{"formula": "Al2BaSi2", "sg": "Cmcm, No. 63", "xc": "r2SCAN", "nearest neighbours (Si–Si) [Å]": 2.40, "nearest neighbours (Al–Si) [Å]": 2.54, "nearest neighbours (Ba–Si) [Å]": 3.31}
{"formula": "CuBa2AsP", "sg": "Pmmn, No. 59", "xc": "r²SCAN+rVV10", "colour CIELAB (L*)": 64, "colour CIELAB (a*)": -6, "colour CIELAB (b*)": 2, "colour CIELAB (C*)": 6}
{"formula": "InCuGeSe4", "sg": "I-4, No. 82", "xc": "r²SCAN+rVV10", "elastic constant (C11) [GPa]": 58.5, "elastic constant (C12) [GPa]": 23.4, "elastic constant (C13) [GPa]": 35.7, "elastic constant (C33) [GPa]": 57.5, "elastic constant (C44) [GPa]": 31.8, "elastic constant (C66) [GPa]": 22.8}
{"formula": "NH4V3O7", "sg": "P-1, No. 2", "xc": "r²SCAN+U+rVV10", "hole mass (along a) [m_e]": 2.3, "hole mass (at 6° from the normal to the ac plane) [m_e]": 26}